First-principles data

According to rev-vdW-DF2, SiF adsorbed on Rh(111) has a closest Si(ads)–Rh(surf) contact of 2.29 Å and a F–Si bond distance in the adsorbate of 1.60 Å.
According to rev-vdW-DF2, SiCl$_{2}$ on MnP-type RhSi(011), Si-terminated, in the b < a < c axis setting has a closest Si(ads)–Rh(surf) contact of 2.33 Å and a longest intra-adsorbate Cl-Si bond length of 2.10 Å.